crystal  space group  system  functional  remark  E_terrace − E_step (total energies at the most stable site of each kind, positive if the step is preferred) [eV]  step energy change Δβ per unit length (Zn moved from terrace to step) [meV/Å]  base-10 logarithm of the occupation of the most favourable step site relative to the most favourable terrace site (dilute Boltzmann approximation, 25 °C)  base-10 logarithm of the occupation of the most favourable step site relative to the most favourable terrace site (dilute Boltzmann approximation, 200 °C)  base-10 logarithm of the occupation of the most favourable step site relative to the most favourable terrace site (dilute Boltzmann approximation, 400 °C)
Cu  Fm-3m  solute Zn on the (111) surface, unreconstructed, with the A step (close-packed, with a square microfacet), on the vicinal (557) surface with terraces 12.4 Å wide, one Zn per 7.6 Å of step  r2SCAN+rVV10 on rescaled PBEsol geometries  this method missed its lab check  0.06  -8  1.0  0.6  0.4